Relaxed structures from a DFT study of an adatom of Cs on free-standing monolayer 2H-WSe2

They can include metastable forms and reference structures, such as a clean host or a free molecule. Learned potentials proposed many of the starting structures, and made any amorphous part.

A slab (CsSe72W36, charge -1), relaxed in r2SCAN+rVV10:
109
Lattice="19.7951 0 0 -9.8975 17.143 0 0 0 19" pbc="T T F"
Se 0.006 1.91 6.434
Se 3.306 1.912 6.432
Se 6.608 1.905 6.432
Se 9.901 1.904 6.434
Se 13.2 1.905 6.433
Se 16.494 1.911 6.433
Se -1.646 4.766 6.438
Se 1.655 4.766 6.425
Se 4.954 4.766 6.435
Se 8.253 4.761 6.422
Se 11.551 4.762 6.434
Se 14.85 4.764 6.423
Se -3.292 7.618 6.436
Se 0.003 7.619 6.439
Se 3.304 7.618 6.436
Se 6.599 7.616 6.435
Se 9.904 7.614 6.432
Se 13.202 7.616 6.435
Se -4.943 10.476 6.439
Se -1.644 10.475 6.427
Se 1.653 10.477 6.439
Se 4.95 10.473 6.425
Se 8.247 10.469 6.431
Se 11.558 10.466 6.416
Se -6.587 13.329 6.432
Se -3.294 13.331 6.439
Se 0.006 13.331 6.436
Se 3.299 13.331 6.439
Se 6.599 13.329 6.434
Se 9.899 13.325 6.44
Se -8.239 16.197 6.44
Se -4.933 16.189 6.417
Se -1.642 16.191 6.436
Se 1.651 16.189 6.423
Se 4.944 16.192 6.433
Se 8.245 16.195 6.421
W 3.34 0.002 8.085
W 16.497 0.002 8.087
W 19.779 0.004 8.088
W -1.645 2.858 8.095
W 1.654 2.874 8.094
W 4.96 2.859 8.092
W 8.253 2.869 8.093
W 11.552 2.856 8.093
W 14.845 2.873 8.093
W 0.016 5.708 8.097
W 3.294 5.711 8.095
W 6.616 5.707 8.093
W 9.891 5.707 8.092
W 13.212 5.706 8.093
W 16.487 5.711 8.095
W -4.942 8.567 8.095
W -1.647 8.583 8.097
W 1.656 8.57 8.097
W 4.951 8.581 8.095
W 8.254 8.564 8.092
W 11.55 8.579 8.092
W -3.281 11.42 8.097
W -0.007 11.424 8.097
W 3.315 11.42 8.097
W 6.589 11.418 8.094
W 9.917 11.394 8.085
W 13.187 11.42 8.094
W -8.23 14.278 8.087
W -4.945 14.301 8.095
W -1.641 14.285 8.096
W 1.65 14.298 8.096
W 4.952 14.285 8.095
W 8.239 14.301 8.088
W -3.302 17.139 8.093
W 0.016 17.137 8.094
W 3.287 17.14 8.093
Se 3.309 1.91 9.749
Se 16.491 1.91 9.75
Se 8.25 10.468 9.749
Se 9.898 13.307 9.722
Se -8.223 16.206 9.722
Se 4.944 16.195 9.75
Se 8.231 16.203 9.745
Se 0.006 1.91 9.753
Se 6.608 1.906 9.752
Se 9.901 1.905 9.752
Se 13.199 1.905 9.753
Se -1.647 4.765 9.753
Se 1.656 4.765 9.766
Se 4.956 4.764 9.752
Se 8.254 4.761 9.763
Se 11.55 4.762 9.751
Se 14.848 4.763 9.765
Se -3.294 7.618 9.756
Se 0.003 7.618 9.755
Se 3.306 7.617 9.756
Se 6.602 7.615 9.752
Se 9.903 7.613 9.752
Se 13.2 7.615 9.752
Se -4.944 10.475 9.751
Se -1.644 10.475 9.768
Se 1.653 10.477 9.755
Se 4.951 10.472 9.766
Se 11.554 10.464 9.764
Se -6.588 13.329 9.755
Se -3.294 13.333 9.752
Se 0.006 13.332 9.757
Se 3.299 13.333 9.753
Se 6.599 13.328 9.753
Se -4.933 16.193 9.764
Se -1.643 16.193 9.752
Se 1.651 16.191 9.765
Cs 9.946 15.211 12.584

A slab (CsSe72W36, charge -1, net moment 2 μB), relaxed in r2SCAN+rVV10:
109
Lattice="19.7951 0 0 -9.8975 17.143 0 0 0 19" pbc="T T F"
Se 0.004 1.91 6.433
Se 3.305 1.912 6.428
Se 6.607 1.905 6.43
Se 9.9 1.903 6.431
Se 13.199 1.905 6.432
Se 16.493 1.911 6.432
Se -1.647 4.765 6.439
Se 1.653 4.765 6.425
Se 4.953 4.765 6.434
Se 8.252 4.76 6.421
Se 11.551 4.762 6.434
Se 14.849 4.763 6.424
Se -3.293 7.618 6.435
Se 0.002 7.619 6.437
Se 3.303 7.619 6.434
Se 6.599 7.616 6.431
Se 9.903 7.614 6.431
Se 13.201 7.615 6.434
Se -4.943 10.475 6.44
Se -1.645 10.474 6.427
Se 1.652 10.476 6.439
Se 4.948 10.472 6.424
Se 8.246 10.47 6.432
Se 11.557 10.466 6.417
Se -6.587 13.328 6.432
Se -3.294 13.331 6.438
Se 0.005 13.33 6.435
Se 3.298 13.331 6.436
Se 6.597 13.329 6.433
Se 9.897 13.326 6.437
Se -8.24 16.196 6.442
Se -4.932 16.188 6.416
Se -1.643 16.19 6.436
Se 1.65 16.188 6.423
Se 4.943 16.192 6.435
Se 8.241 16.194 6.423
W 3.343 0.006 8.084
W 16.496 0.005 8.088
W 19.774 0.007 8.088
W -1.648 2.855 8.095
W 1.656 2.871 8.093
W 4.958 2.856 8.091
W 8.253 2.867 8.091
W 11.55 2.854 8.092
W 14.844 2.87 8.093
W 0.015 5.712 8.096
W 3.292 5.712 8.093
W 6.615 5.709 8.091
W 9.89 5.708 8.091
W 13.21 5.708 8.093
W 16.486 5.713 8.095
W -4.944 8.565 8.095
W -1.647 8.58 8.097
W 1.654 8.567 8.096
W 4.951 8.579 8.093
W 8.252 8.561 8.091
W 11.551 8.576 8.092
W -3.281 11.423 8.097
W -0.008 11.424 8.097
W 3.313 11.422 8.096
W 6.586 11.42 8.093
W 9.917 11.398 8.085
W 13.186 11.421 8.095
W -8.232 14.272 8.087
W -4.943 14.299 8.094
W -1.642 14.281 8.095
W 1.65 14.295 8.095
W 4.949 14.281 8.095
W 8.238 14.298 8.088
W -3.303 17.141 8.092
W 0.015 17.14 8.093
W 3.284 17.141 8.093
Se 3.309 1.91 9.749
Se 4.955 4.764 9.749
Se 8.249 10.467 9.746
Se 9.897 13.308 9.723
Se -8.224 16.206 9.717
Se 4.942 16.194 9.748
Se 8.228 16.202 9.745
Se 0.006 1.91 9.753
Se 6.607 1.906 9.751
Se 9.899 1.905 9.752
Se 13.197 1.905 9.753
Se 16.49 1.911 9.752
Se -1.648 4.765 9.751
Se 1.655 4.764 9.763
Se 8.252 4.76 9.761
Se 11.549 4.762 9.75
Se 14.847 4.763 9.763
Se -3.295 7.618 9.757
Se 0.002 7.619 9.756
Se 3.305 7.617 9.754
Se 6.6 7.615 9.752
Se 9.902 7.613 9.751
Se 13.199 7.615 9.753
Se -4.945 10.475 9.751
Se -1.645 10.474 9.766
Se 1.653 10.476 9.753
Se 4.95 10.471 9.763
Se 11.553 10.464 9.763
Se -6.588 13.329 9.755
Se -3.294 13.333 9.753
Se 0.005 13.332 9.756
Se 3.298 13.331 9.754
Se 6.597 13.328 9.753
Se -4.933 16.193 9.763
Se -1.643 16.192 9.75
Se 1.649 16.19 9.764
Cs 9.942 15.222 12.584

A slab (CsSe72W36, charge -2, net moment 1 μB), relaxed in r2SCAN+rVV10:
109
Lattice="19.7951 0 0 -9.8975 17.143 0 0 0 19" pbc="T T F"
Se 0.007 1.9 6.345
Se 3.306 1.904 6.329
Se 6.605 1.905 6.331
Se 9.901 1.903 6.324
Se 13.202 1.905 6.331
Se 16.496 1.903 6.329
Se -1.646 4.761 6.333
Se 1.656 4.761 6.319
Se 4.956 4.761 6.331
Se 8.253 4.76 6.317
Se 11.551 4.762 6.328
Se 14.848 4.759 6.319
Se -3.294 7.616 6.329
Se 0.003 7.615 6.326
Se 3.306 7.617 6.329
Se 6.602 7.616 6.324
Se 9.904 7.616 6.328
Se 13.199 7.616 6.325
Se -4.944 10.475 6.329
Se -1.645 10.474 6.315
Se 1.655 10.476 6.327
Se 4.953 10.474 6.316
Se 8.255 10.475 6.332
Se 11.551 10.472 6.318
Se -6.594 13.33 6.333
Se -3.297 13.331 6.326
Se 0.006 13.331 6.327
Se 3.304 13.332 6.325
Se 6.606 13.331 6.333
Se 9.9 13.328 6.328
Se -8.244 16.192 6.343
Se -4.943 16.19 6.319
Se -1.644 16.191 6.329
Se 1.654 16.189 6.316
Se 4.955 16.193 6.334
Se 8.253 16.187 6.324
W 3.326 0.001 7.991
W 16.512 -0.001 7.992
W 1.67 2.874 7.991
W 4.952 2.855 7.991
W 8.258 2.867 7.987
W 11.546 2.855 7.986
W 14.851 2.869 7.99
W 18.136 2.855 7.991
W 0.019 5.71 7.988
W 3.295 5.708 7.988
W 6.617 5.711 7.987
W 9.891 5.706 7.986
W 13.21 5.71 7.987
W 16.485 5.707 7.988
W -1.642 8.581 7.985
W 1.651 8.568 7.985
W 4.958 8.58 7.985
W 8.249 8.565 7.986
W 11.555 8.578 7.987
W 14.847 8.567 7.985
W -3.282 11.423 7.985
W -0.007 11.42 7.984
W 3.314 11.424 7.985
W 6.59 11.417 7.988
W 9.916 11.421 7.99
W 13.189 11.416 7.988
W -4.94 14.297 7.988
W -1.648 14.282 7.985
W 1.658 14.295 7.985
W 4.949 14.281 7.988
W 8.258 14.29 7.992
W 11.545 14.272 7.991
W -3.304 17.135 7.988
W 0.017 17.14 7.985
W 3.288 17.136 7.987
W 9.883 17.128 8
Se 0.007 1.918 9.64
Se 6.609 1.904 9.645
Se 9.901 1.902 9.648
Se 13.198 1.904 9.645
Se -1.647 4.768 9.646
Se 4.958 4.765 9.645
Se 11.55 4.762 9.644
Se -3.294 7.619 9.643
Se 0.003 7.619 9.646
Se 3.306 7.62 9.643
Se 6.602 7.617 9.648
Se 9.903 7.615 9.644
Se 13.2 7.616 9.648
Se -4.942 10.474 9.643
Se 1.654 10.476 9.642
Se 8.252 10.472 9.644
Se -6.588 13.326 9.646
Se -3.294 13.329 9.646
Se 0.006 13.33 9.642
Se 3.301 13.33 9.647
Se 6.601 13.326 9.646
Se -8.229 16.183 9.641
Se -1.641 16.19 9.643
Se 4.947 16.19 9.645
Se 3.31 1.906 9.656
Se 16.492 1.905 9.656
Se 1.658 4.768 9.66
Se 8.254 4.76 9.656
Se 14.846 4.763 9.658
Se -1.644 10.474 9.654
Se 4.951 10.473 9.655
Se 11.553 10.469 9.658
Se 9.9 13.323 9.657
Se -4.936 16.187 9.659
Se 1.652 16.187 9.655
Se 8.237 16.178 9.662
Cs 0.026 0.009 12.685

A slab (CsSe72W36, charge +1), relaxed in HSE06:
109
Lattice="19.7233 0 0 -9.8616 17.0809 0 0 0 19" pbc="T T F"
Se 0 1.898 6.271
Se 3.289 1.899 6.261
Se 6.575 1.899 6.255
Se 9.862 1.898 6.252
Se 13.149 1.899 6.255
Se 16.434 1.899 6.261
Se -1.645 4.744 6.258
Se 1.645 4.744 6.258
Se 4.932 4.744 6.255
Se 8.218 4.744 6.252
Se 11.505 4.744 6.252
Se 14.791 4.744 6.255
Se -3.288 7.591 6.253
Se -0.001 7.59 6.253
Se 3.287 7.591 6.253
Se 6.575 7.59 6.252
Se 9.861 7.59 6.252
Se 13.148 7.591 6.252
Se -4.932 10.438 6.253
Se -1.645 10.438 6.251
Se 1.643 10.438 6.251
Se 4.931 10.438 6.253
Se 8.218 10.437 6.255
Se 11.503 10.437 6.255
Se -6.577 13.284 6.258
Se -3.289 13.286 6.254
Se 0 13.286 6.251
Se 3.288 13.286 6.254
Se 6.576 13.284 6.259
Se 9.861 13.282 6.262
Se -8.218 16.132 6.271
Se -4.931 16.133 6.259
Se -1.644 16.133 6.253
Se 1.644 16.133 6.253
Se 4.932 16.133 6.259
Se 8.218 16.131 6.271
W 0 0 7.931
W 3.294 0.004 7.925
W 6.577 0.001 7.918
W 9.862 0.001 7.915
W 13.147 0.001 7.918
W 16.43 0.004 7.926
W 4.935 2.849 7.921
W 8.22 2.848 7.915
W 11.504 2.848 7.915
W 14.789 2.849 7.921
W 1.651 2.851 7.925
W 18.073 2.851 7.925
W -3.29 5.696 7.918
W 0 5.694 7.919
W 3.29 5.695 7.918
W 6.576 5.694 7.915
W 9.862 5.693 7.914
W 13.147 5.694 7.915
W -4.932 8.54 7.914
W -1.645 8.541 7.914
W 1.643 8.541 7.914
W 4.931 8.539 7.915
W 8.218 8.538 7.916
W 11.504 8.538 7.915
W -3.288 11.387 7.914
W 0 11.387 7.913
W 3.287 11.387 7.914
W 6.574 11.384 7.918
W 9.861 11.382 7.921
W 13.148 11.384 7.918
W -4.931 14.234 7.919
W -1.643 14.234 7.914
W 1.643 14.234 7.914
W 4.93 14.234 7.919
W 8.218 14.225 7.926
W 11.504 14.225 7.925
Se 0 1.912 9.581
Se 3.297 1.903 9.586
Se 6.582 1.899 9.58
Se 9.862 1.898 9.577
Se 13.143 1.899 9.58
Se 16.427 1.904 9.586
Se 4.935 4.749 9.58
Se 8.22 4.745 9.577
Se 11.504 4.745 9.577
Se 14.788 4.75 9.58
Se -1.648 4.755 9.581
Se 1.647 4.754 9.581
Se -3.288 7.595 9.577
Se -0.001 7.596 9.577
Se 3.287 7.595 9.577
Se 6.574 7.591 9.577
Se 9.861 7.589 9.577
Se 13.148 7.591 9.577
Se -4.929 10.436 9.577
Se -1.643 10.439 9.575
Se 1.642 10.439 9.575
Se 4.927 10.435 9.577
Se 8.215 10.431 9.58
Se 11.507 10.431 9.58
Se -6.569 13.277 9.582
Se -3.284 13.283 9.577
Se 0 13.284 9.575
Se 3.284 13.283 9.577
Se 6.568 13.277 9.582
Se 9.861 13.274 9.586
Se -8.206 16.124 9.581
Se -4.921 16.13 9.582
Se -1.64 16.131 9.577
Se 1.641 16.131 9.577
Se 4.921 16.13 9.582
Se 8.206 16.124 9.581
Cs 0.002 0 12.749

A slab (CsSe72W36, net moment 1 μB), relaxed in HSE06:
109
Lattice="19.7233 0 0 -9.8616 17.0809 0 0 0 19" pbc="T T F"
Se 3.319 1.88 6.35
Se 16.403 1.88 6.349
Se 0 1.933 6.426
Se 6.579 1.896 6.379
Se 9.862 1.893 6.371
Se 13.145 1.896 6.38
Se -1.648 4.749 6.382
Se 1.649 4.749 6.381
Se 4.938 4.739 6.376
Se 8.22 4.742 6.374
Se 11.503 4.742 6.374
Se 14.785 4.739 6.377
Se -3.291 7.591 6.377
Se 0 7.593 6.372
Se 3.291 7.591 6.376
Se 6.576 7.59 6.375
Se 9.862 7.592 6.377
Se 13.147 7.59 6.375
Se -4.933 10.439 6.378
Se -1.645 10.438 6.377
Se 1.645 10.438 6.377
Se 4.933 10.44 6.377
Se 8.22 10.44 6.38
Se 11.504 10.44 6.38
Se -6.575 13.287 6.383
Se -3.287 13.283 6.377
Se 0 13.284 6.377
Se 3.287 13.283 6.376
Se 6.575 13.287 6.383
Se 9.862 13.286 6.387
Se -8.22 16.14 6.394
Se -4.926 16.129 6.383
Se -1.641 16.129 6.375
Se 1.641 16.129 6.375
Se 4.926 16.129 6.382
Se 8.22 16.141 6.394
W 3.302 0.01 8.046
W 16.422 0.01 8.045
W 1.746 2.847 8.04
W 4.93 2.836 8.041
W 8.226 2.843 8.035
W 11.497 2.843 8.036
W 14.794 2.836 8.041
W 17.977 2.845 8.041
W 0.001 5.707 8.037
W 3.299 5.695 8.036
W 6.579 5.692 8.035
W 9.862 5.692 8.035
W 13.145 5.692 8.036
W 16.425 5.695 8.037
W -1.64 8.54 8.036
W 1.64 8.54 8.036
W 4.937 8.541 8.037
W 8.217 8.54 8.038
W 11.507 8.54 8.038
W 14.787 8.541 8.037
W -3.289 11.388 8.039
W 0 11.387 8.037
W 3.289 11.388 8.038
W 6.576 11.386 8.042
W 9.862 11.383 8.045
W 13.147 11.386 8.042
W -8.217 14.231 8.048
W -4.925 14.231 8.043
W -1.645 14.232 8.038
W 1.645 14.232 8.038
W 4.925 14.231 8.042
W 8.217 14.231 8.048
W -3.279 17.078 8.039
W 0 17.079 8.036
W 3.279 17.077 8.039
W 0 0.001 8.053
Se 3.322 1.886 9.736
Se 6.584 1.898 9.697
Se 9.862 1.894 9.699
Se 13.139 1.897 9.697
Se 16.401 1.885 9.737
Se 0 1.956 9.658
Se 4.94 4.746 9.698
Se 8.221 4.743 9.695
Se 11.502 4.743 9.696
Se 14.784 4.745 9.699
Se -1.651 4.757 9.693
Se 1.652 4.757 9.694
Se -3.291 7.592 9.696
Se 0 7.595 9.701
Se 3.291 7.593 9.695
Se 6.575 7.589 9.698
Se 9.862 7.589 9.697
Se 13.148 7.589 9.698
Se -4.93 10.436 9.7
Se -1.643 10.437 9.697
Se 1.643 10.437 9.697
Se 4.93 10.436 9.699
Se 8.216 10.433 9.703
Se 11.507 10.433 9.703
Se -6.568 13.28 9.704
Se -3.283 13.281 9.702
Se 0 13.282 9.698
Se 3.283 13.281 9.702
Se 6.568 13.28 9.704
Se 9.861 13.279 9.706
Se -8.203 16.132 9.699
Se -4.917 16.128 9.701
Se -1.638 16.128 9.7
Se 1.638 16.128 9.7
Se 4.918 16.128 9.701
Se 8.203 16.132 9.698
Cs 0 0.163 12.651

A slab (CsSe72W36, charge +1), relaxed in rev-vdW-DF2:
109
Lattice="19.8263 0 0 -9.9132 17.1701 0 0 0 19" pbc="T T F"
Se 0 1.907 6.283
Se 3.308 1.909 6.272
Se 6.61 1.909 6.268
Se 9.914 1.909 6.265
Se 13.218 1.91 6.268
Se 16.52 1.909 6.273
Se -1.654 4.768 6.27
Se 1.654 4.768 6.27
Se 4.959 4.768 6.267
Se 8.262 4.77 6.265
Se 11.565 4.77 6.265
Se 14.868 4.769 6.268
Se -3.306 7.63 6.265
Se -0.001 7.629 6.266
Se 3.305 7.63 6.265
Se 6.609 7.63 6.264
Se 9.913 7.631 6.265
Se 13.216 7.631 6.265
Se -4.958 10.493 6.266
Se -1.653 10.493 6.264
Se 1.652 10.492 6.264
Se 4.957 10.492 6.265
Se 8.261 10.491 6.267
Se 11.563 10.492 6.268
Se -6.61 13.353 6.27
Se -3.306 13.356 6.266
Se 0 13.355 6.264
Se 3.305 13.356 6.266
Se 6.609 13.353 6.27
Se 9.913 13.351 6.273
Se -8.261 16.216 6.283
Se -4.956 16.218 6.27
Se -1.652 16.218 6.265
Se 1.653 16.218 6.266
Se 4.957 16.218 6.271
Se 8.262 16.216 6.283
W 6.612 0.002 7.95
W 9.914 0.001 7.947
W 8.263 2.863 7.948
W 11.565 2.863 7.948
W 3.307 5.724 7.949
W 6.611 5.723 7.948
W 9.913 5.723 7.947
W 13.216 5.724 7.948
W 16.519 5.725 7.95
W -4.958 8.585 7.947
W -1.653 8.585 7.947
W 1.652 8.585 7.946
W 4.957 8.584 7.947
W 8.261 8.583 7.948
W 11.564 8.583 7.948
W -3.305 11.447 7.947
W 0 11.447 7.946
W 3.304 11.446 7.947
W 6.608 11.443 7.95
W -1.652 14.309 7.947
W 1.652 14.309 7.947
W 0 -0.001 7.964
W 3.312 0.005 7.956
W 13.216 0.002 7.95
W 16.515 0.004 7.957
W 1.661 2.865 7.956
W 4.961 2.863 7.953
W 14.866 2.864 7.954
W 18.167 2.866 7.956
W 0 5.723 7.95
W 9.912 11.442 7.953
W 13.217 11.444 7.95
W -4.957 14.308 7.951
W 4.956 14.308 7.951
W 8.261 14.299 7.956
W 11.565 14.299 7.956
Se 0.001 1.923 9.631
Se 3.313 1.912 9.638
Se 6.615 1.909 9.632
Se 9.914 1.909 9.629
Se 13.212 1.909 9.632
Se 16.515 1.912 9.638
Se -1.656 4.778 9.633
Se 1.656 4.777 9.633
Se 4.961 4.773 9.631
Se 8.263 4.771 9.629
Se 11.564 4.771 9.63
Se 14.865 4.774 9.632
Se -3.306 7.634 9.629
Se -0.001 7.634 9.629
Se 3.305 7.633 9.629
Se 6.609 7.63 9.629
Se 9.913 7.629 9.63
Se 13.217 7.631 9.63
Se -4.955 10.491 9.629
Se -1.652 10.493 9.628
Se 1.651 10.493 9.627
Se 4.954 10.49 9.629
Se 8.258 10.486 9.632
Se 11.566 10.487 9.632
Se -6.603 13.347 9.634
Se 6.603 13.347 9.633
Se 9.913 13.345 9.638
Se -3.302 13.353 9.629
Se 0 13.354 9.628
Se 3.301 13.353 9.629
Se -8.247 16.208 9.632
Se -4.947 16.215 9.633
Se -1.649 16.216 9.629
Se 1.65 16.216 9.629
Se 4.948 16.215 9.633
Se 8.247 16.207 9.632
Cs 19.819 0 12.736

A slab (CsSe72W36, net moment 1 μB), relaxed in rev-vdW-DF2:
109
Lattice="19.8263 0 0 -9.9132 17.1701 0 0 0 19" pbc="T T F"
Se 3.309 1.911 6.338
Se 9.913 1.91 6.34
Se 16.517 1.911 6.338
Se 8.263 4.771 6.346
Se 11.564 4.771 6.346
Se 0 7.632 6.341
Se 6.61 7.631 6.34
Se 9.913 7.63 6.346
Se 13.216 7.631 6.34
Se -1.652 10.493 6.347
Se 1.652 10.493 6.347
Se 9.913 13.349 6.338
Se -3.304 13.355 6.341
Se 0 13.355 6.347
Se 3.304 13.355 6.341
Se 0 1.906 6.36
Se 6.611 1.913 6.353
Se 13.215 1.913 6.353
Se -1.653 4.768 6.354
Se 1.653 4.768 6.353
Se 4.962 4.769 6.353
Se 14.864 4.769 6.353
Se -3.305 7.633 6.35
Se 3.305 7.633 6.35
Se -4.955 10.492 6.35
Se 4.955 10.492 6.35
Se 8.264 10.488 6.353
Se 11.562 10.488 6.353
Se -6.611 13.355 6.354
Se 6.611 13.355 6.354
Se -8.262 16.217 6.36
Se -4.958 16.218 6.354
Se -1.651 16.217 6.35
Se 1.65 16.216 6.35
Se 4.958 16.218 6.354
Se 8.262 16.217 6.36
W 0 0 8.041
W 3.308 0.021 8.031
W 6.612 0.003 8.029
W 9.913 0.011 8.028
W 13.214 0.002 8.029
W 16.518 0.021 8.031
W 1.673 2.855 8.031
W 4.949 2.858 8.032
W 8.273 2.864 8.029
W 11.553 2.864 8.029
W 14.877 2.858 8.032
W 18.154 2.855 8.031
W 0.001 5.734 8.03
W 3.308 5.725 8.029
W 6.617 5.733 8.029
W 9.913 5.724 8.028
W 13.21 5.733 8.029
W 16.518 5.725 8.029
W -1.644 8.585 8.027
W 1.644 8.585 8.027
W 4.966 8.58 8.028
W 8.257 8.574 8.029
W 11.57 8.574 8.029
W 14.861 8.58 8.028
W 0 11.447 8.027
W 6.609 11.443 8.029
W 13.218 11.443 8.029
W -3.301 11.455 8.028
W 3.301 11.454 8.028
W 9.913 11.455 8.032
W -4.948 14.303 8.03
W -1.657 14.302 8.028
W 1.657 14.302 8.028
W 4.948 14.304 8.03
W 8.277 14.294 8.031
W 11.549 14.294 8.031
Se 0 1.93 9.702
Se 3.312 1.913 9.727
Se 6.615 1.912 9.707
Se 9.913 1.909 9.717
Se 13.211 1.913 9.706
Se 16.514 1.913 9.727
Se -1.655 4.774 9.705
Se 1.655 4.774 9.706
Se 4.964 4.773 9.706
Se 8.263 4.772 9.71
Se 11.563 4.771 9.71
Se 14.863 4.773 9.707
Se -3.305 7.635 9.705
Se 0 7.635 9.715
Se 3.304 7.635 9.705
Se 6.609 7.631 9.717
Se 9.913 7.629 9.71
Se 13.217 7.631 9.717
Se -4.953 10.491 9.705
Se -1.651 10.494 9.707
Se 1.651 10.493 9.707
Se 4.954 10.491 9.705
Se 8.261 10.485 9.707
Se 11.565 10.485 9.706
Se 9.913 13.345 9.727
Se -6.606 13.35 9.706
Se -3.301 13.353 9.715
Se 0 13.354 9.707
Se 3.301 13.353 9.715
Se 6.606 13.35 9.705
Se -8.242 16.205 9.702
Se -4.952 16.216 9.705
Se -1.649 16.215 9.705
Se 1.649 16.215 9.705
Se 4.952 16.217 9.706
Se 8.242 16.205 9.702
Cs 0 0.003 12.662
